First-principles data

one Ne atom on free-standing monolayer h-BN with a divacancy, at the transition state for passing through / r²SCAN+rVV10 (remark: bonds of the sheet break open) / deformation energy of the sheet: 2.36 eV / net spin moment: 0.00 μB
chlorinated m-HfO2(-111) (2.3 terminal Cl/nm², 6.9 bridging Cl/nm²), bis(ethylcyclopentadienyl)ruthenium adsorbed, in-plane cell area 1.31 nm² / r²SCAN+rVV10 (remark: includes the strain of a crowded layer) / shortest distance from the molecule's C to the surface's Cl: 3.13 Å / net Bader charge of the adsorbed molecule: 0.01 e
amorphous In-Ga-Zn-O (In:Ga:Zn = 1:1:2), Ga atom (bonded to 4 O at 1.79 to 1.87 Å), sample 6, generated by quenching, no defect introduced / DFT-r2SCAN (remark: such values missed their lab check; a learned potential made the glass) / quadrupole coupling C_Q of ⁷¹Ga: -17.0 MHz / field-gradient asymmetry η: 0.55
low quartz (silicon(IV) oxide), nearest-neighbor As_Si–V_O pair, μ_tot(q = 0) = 1 μB, μ_tot(q = -1) = 0 μB / DFT-HSE06 / mass-weighted displacement ΔQ between the charge states (0/-1): 4.39 amu^½ Å / largest displacement of an atom between the charge states (0/-1): 0.41 Å